[HSE06 ΔSCF] Si4O5N2 on Si(001), Si atom (bonded to 1 O at 1.63 Å, 2 N at 1.71 to 1.72 Å and 1 Si at 2.42 Å; 1.4 Å from the defect's centre; 1.0 Å into the amorphous Si4O5N2 from the interface) at an N vacancy (charge 0; spin moment 1 μB; 0.4 Å into the amorphous Si4O5N2 from the interface) in a stack (remark: atoms' shifts narrowly missed their lab check; one small model of the interface; the mean of any spin-split line; the frozen core made Si's shifts 12% too large in test molecules; includes this model's interface dipole): BE(Si 2p) − mean BE(Si 2p inside defect-free Si) = 2.07 eV
[PBEsol ΔSCF on HSE06 geometries] SiO2 film on the Si(001) substrate in model 3, Si atom (bonded to 3 O at 1.61 to 1.62 Å and 1 Cl at 2.03 Å; bonded to the added Cl; 3.7 Å into the amorphous SiO2 from the interface) at an O dangling bond (backed by one Si) with Cl in place of the O (charge 0; 5.5 Å into the amorphous SiO2 from the interface) in a stack (remark: atoms' shifts narrowly missed their lab check; one small model of the interface; the frozen core made Si's shifts 12% too large in test molecules): Si 2p binding energy shift with respect to the same atom without the defect = 0.41 eV, initial-state component of the Si 2p CLS vs. the same atom in the defect-free cell = 0.66 eV, final-state term of ΔE_B(Si 2p) relative to the same atom in the defect-free model = -0.25 eV
[r2SCAN ΔSCF on HSE06 geometries] SiO2/4H-SiC(1-100), Si atom (bonded to 3 O at 1.66 to 1.71 Å and 1 Si at 2.48 Å; 1.3 Å from the defect's centre; 5.4 Å into the amorphous SiO2 from the interface) at an O vacancy (charge 0; 5.4 Å into the amorphous SiO2 from the interface) in a stack (remark: atoms' shifts narrowly missed their lab check; one small model of the interface; the frozen core made Si's shifts 12% too large in test molecules): Si 2p binding energy shift with respect to the same atom without the defect = -0.79 eV
[r2SCAN ΔSCF] 4H-carborundum (P63mc, hexagonal), vacancy–aluminum complex (V(C)–Al(Si)), 4H polytype, charge -1, on the C site with 4 Si at 1.88 to 1.90 Å and the Si site with 4 C at 1.88 to 1.89 Å, atom: Si with 3 C at 1.88 to 1.94 Å, 1.9 Å from the defect (remark: such values missed their lab check; the ground state's spin is unsure; the frozen core may make Si's shifts 10 to 20% too large): Si 2p binding energy shift with respect to the corresponding site in the pristine bulk = -1.51 eV, ΔE_B(Si 2p) relative to the perfect-crystal Si site average = -1.49 eV, initial-state component of the silicon 2p XPS chemical shift, referenced to the same crystallographic site in the defect-free host = -1.03 eV, ΔE_B(Si 2p) due to final-state effects (vs. the same site in the pristine host) = -0.48 eV
[PBEsol ΔSCF on HSE06 geometries] HfO2/SiO2 on (001) Si0.75Ge0.25 coherently strained to silicon, Si atom (bonded to 3 Si at 2.35 to 2.41 Å; 2.2 Å from the defect's centre; 7.3 Å into the Si0.75Ge0.25 from the Si0.75Ge0.25/SiO2 interface at the channel's lower face) at a Si vacancy (charge -1; spin moment 1 μB; 7.3 Å into the Si0.75Ge0.25 from the Si0.75Ge0.25/SiO2 interface at the channel's upper face) in a stack (remark: atoms' shifts narrowly missed their lab check; one small model of the interface; the alloy is an ordered stand-in; the mean of any spin-split line; includes a move of the unpaired electrons, which photoemission may not show; the frozen core made Si's shifts 12% too large in test molecules): Si 2p core-level shift relative to the mean binding energy inside defect-free Si0.75Ge0.25 = -0.72 eV
[r2SCAN ΔSCF on HSE06 geometries] amorphous SiO2 on amorphous InGaZnO4 (model 2), Si atom (bonded to 4 O at 1.57 to 1.77 Å; 2.7 Å from the defect's centre; 5.1 Å into the amorphous SiO2 from the interface) at an O vacancy with added H (charge +3; 4.6 Å into the amorphous SiO2 from the interface) in a stack (remark: atoms' shifts narrowly missed their lab check; one small model of the interface; includes a wider rearrangement of the stack; atoms move off their sites; the passivant doesn't stay bonded at the defect; the frozen core made Si's shifts 12% too large in test molecules): Si 2p XPS peak shift toward higher binding energy from the average position inside the amorphous SiO2 before the defect is introduced = 2.22 eV
[PBEsol ΔSCF on HSE06 geometries] Si0.5Ge0.5 grown pseudomorphically on Si(001), Si atom (bonded to 2 Ge at 2.39 Å and 1 Si at 2.48 Å; 2.0 Å from the defect's centre; 4.9 Å into the Si0.5Ge0.5 from the interface) at a Si vacancy (charge 0; 3.5 Å into the Si0.5Ge0.5 from the interface) in a stack (remark: atoms' shifts narrowly missed their lab check; one small model of the interface; the frozen core made Si's shifts 12% too large in test molecules): Si 2p binding energy shift with respect to the same atom without the defect = 0.00 eV, initial-state component of the Si 2p CLS vs. the same atom in the defect-free cell = 0.44 eV, final-state term of ΔE_B(Si 2p) relative to the same atom in the defect-free model = -0.44 eV
[r2SCAN ΔSCF on HSE06 geometries] Si3N4 on (001)-oriented Si, Si atom (bonded to 1 F at 1.65 Å, 1 N at 1.76 Å and 2 Si at 2.35 to 2.42 Å; bonded to the added F; 1.1 Å into the Si from the interface) at an N vacancy with added 2 F (charge +1; 0.2 Å into the Si from the interface) in a stack (remark: atoms' shifts narrowly missed their lab check; one small model of the interface; the frozen core made Si's shifts 12% too large in test molecules): BE(Si 2p) − mean BE(Si 2p inside defect-free Si) = 2.32 eV
[PBEsol ΔSCF on HSE06 geometries] layer of (001)-oriented m-HfO2 with an amorphous SiO2 underlayer, Si atom (bonded to 4 O at 1.58 to 1.70 Å; 1.8 Å from the defect's centre; 1.1 Å into the amorphous SiO2 from the interface) at an O vacancy (charge +2; 0.6 Å into the amorphous SiO2 from the interface) in a stack (remark: atoms' shifts narrowly missed their lab check; one small model of the interface; atoms move off their sites; the frozen core made Si's shifts 12% too large in test molecules): Si 2p binding energy shift with respect to the same atom without the defect = 1.55 eV, initial-state component of the Si 2p CLS vs. the same atom in the defect-free cell = 1.51 eV, final-state term of ΔE_B(Si 2p) relative to the same atom in the defect-free model = 0.04 eV
[HSE06 ΔSCF] SiO2/Si0.5Ge0.5(001) strained to Si, Si atom (bonded to 4 O at 1.53 to 1.69 Å; 1.5 Å from the defect's centre; 4.0 Å into the amorphous SiO2 from the interface) at an O dangling bond (backed by one Si) (charge -1; 5.5 Å into the amorphous SiO2 from the interface) in a stack (remark: atoms' shifts narrowly missed their lab check; one small model of the interface; the alloy is an ordered stand-in; the frozen core made Si's shifts 12% too large in test molecules; includes this model's interface dipole): Si 2p core-level shift relative to the mean binding energy inside defect-free Si0.5Ge0.5 = 1.06 eV
[HSE06 ΔSCF] SiO2/GaN structure with polar interfaces, added Si atom (bonded to 3 N at 1.69 to 1.72 Å; 1.3 Å into the GaN from the interface at the Ga face (0001) of GaN) at a Ga dangling bond (backed by three N) with Si in place of the Ga (charge +2; 1.3 Å into the GaN from the interface at the Ga face (0001) of GaN) in a stack (remark: atoms' shifts narrowly missed their lab check; one small model of the interface; the frozen core made Si's shifts 12% too large in test molecules; includes this model's interface dipole): Si 2p XPS peak shift toward higher binding energy from the average position inside the amorphous SiO2 before the defect is introduced = 0.93 eV
[r2SCAN ΔSCF on HSE06 geometries] SiO2/Si0.75Ge0.25(001) strained to Si, Si atom (bonded to 1 H at 1.48 Å, 2 O at 1.64 to 1.65 Å and 1 Si at 2.31 Å; bonded to the added H; 0.2 Å into the Si0.75Ge0.25 from the interface) at interstitial H (charge 0; spin moment 1 μB; 0.6 Å into the amorphous SiO2 from the interface) in a stack (remark: atoms' shifts narrowly missed their lab check; one small model of the interface; the alloy is an ordered stand-in; the mean of any spin-split line; includes a wider rearrangement of the stack; the frozen core made Si's shifts 12% too large in test molecules): Si 2p binding energy shift with respect to the same atom without the defect = -0.26 eV